amorphous Si3N4 with surface densities of 4.3 NH2 and 4.3 NH per nm², reaction N-H* + MoF6 → N-MoF5* + HF at a full inhibitor layer of acetic acid (bound by AcOH + NH2* → C2H3O2* + NH3; 4.3 per nm²), less one molecule per cell,, A = 1.16 nm², P = 10 Pa | transition-state theory on optB88-vdW//r²SCAN+rVV10 (remark: not checked against measurements; its edge-sharing tetrahedra may be unusually reactive; one patch of a glass that a learned potential made; the slab has a lower form; with estimated vibrations) | activation energy of the reaction from the adsorbed state, from the local Arrhenius slope at 400 °C 1.22 eV | base-10 logarithm of the unimolecular rate constant from the adsorbed state in s⁻¹ at 400 °C 4.1 | log10 of the back-reaction rate constant in s⁻¹ at 400 °C 2.4 | Arrhenius activation energy of the gaseous product's desorption step, 400 °C 0.38 eV | lg(k_des/s⁻¹) for gaseous product desorption, T = 400 °C 12.6 | log10 of the reactive sticking probability at 400 °C -7.5
amorphous MoO3, OH coverage 4.1 nm⁻² (native MoOx model), reaction O-H* + HfCp(OMe)3 → O-Hf(OMe)3* + CpH (HfCp(OMe)3 = (cyclopentadienyl)trimethoxohafnium), supercell area of 1.46 nm² | optB88-vdW//r²SCAN+rVV10 (remark: not checked against measurements; one patch of a glass that a learned potential made) | ΔE_r for forming the adsorbed products from the non-interacting reactants -1.66 eV | ΔE_r for non-interacting reactants going to non-interacting products -1.33 eV | reaction energy for desorption of the gaseous product 0.33 eV
Cu2O(100) with 5.6 bridging OH/nm² (model of native copper oxide), reaction CoCp2 → Co(C5H5)* + C5H5* (CoCp2 = bis(cyclopentadienyl)cobalt), supercell area of 1.43 nm² | r²SCAN+rVV10 (remark: this method missed its lab check on barriers; a higher saddle may lie on the way; a lower path may exist; a spin crossing wasn't calculated; its electronic state is in doubt) | activation energy from the adsorbed state 1.88 eV | ΔE_TS (vs. separated reactants) 1.08 eV
low-density amorphous structure of InGaZnO4 at 5.53 grams per cubic centimetre, O atom (bonded to 3 In and 1 Ga at 1.84 to 2.35 Å), pristine, quenched model 3 | HSE06 on r²SCAN geometries (remark: such values missed their lab check; a learned potential made the glass) | ¹⁷O C_Q -3.61 MHz